First-principles data

- TiN(111) with a full NH adlayer extending the nitrogen sublattice, surface Ti atom (bonded to 5 N, and to O of the adsorbate; 1.1 Å below the adsorbate-free surface's top heavy atom; one of 3 alike) beside reacted CO2 (turned into CHNO2 (with NH from the slab, on Ti)), at a coverage of 1.08/nm²: RPBE ΔSCF on r2SCAN+rVV10 geometries (remark: its lab check passed, but had no case like this; an idealized termination; its calibration, in a metal, may not carry over; other products may be lower) core-level Ti 2p3/2 binding energy (from the Fermi level, calibrated to one measured line) 454.84 eV